DFT results

| Crystal | Case | Theory | Remark | Switching barrier [meV per 5-atom cell] |
|---|---|---|---|---|
| 2D In<sub>2</sub>S<sub>3</sub> monolayer of the α-In<sub>2</sub>Se<sub>3</sub> structure type | -4% equibiaxial strain, uniform 180° polarization switching, no cell relaxation | r2SCAN+rVV10 | not checked against measurements | 4.75 |
| single-layer α-In<sub>2</sub>Se<sub>3</sub> | +1% equibiaxial strain, uniform 180° polarization switching, no cell relaxation | r2SCAN+rVV10 | not checked against measurements | 45.87 |
| 2D Ga<sub>2</sub>Se<sub>3</sub> monolayer of the α-In<sub>2</sub>Se<sub>3</sub> structure type | +2% equibiaxial strain, uniform 180° polarization switching, no cell relaxation | r2SCAN+rVV10 | not checked against measurements | 22.14 |
| an α-In2Se3-type monolayer of Ga2S3 | at +2% biaxial strain, uniform polarization reversal at fixed lattice | r2SCAN+rVV10 | not checked against measurements | 53.07 |